tetragonal palladium(II) fluoride(001) surface, 8.7 Å film
functional: DFT (r2SCAN)
computed bandgap energy: 0.00 eV

Au6Ba2Sr(10-10) surface [#191], 7.1 Å film
functional: DFT (PBEsol)
vacuum work function: 3.25 eV

AsBa2GaSn [#11]
functional: PET-MAD-S 1.6 (machine-learned potential)
softest optical mode frequency at q = 0 (negative if unstable): 44.12 1/cm

Sc2ZrGa2 [P4/mbm], Sn substituting for Ga, 1 in 12
functional: MS1
near-Fermi-level density of states (DOS, window half-width ≈ 0.4 eV): 1.069 states/eV per atom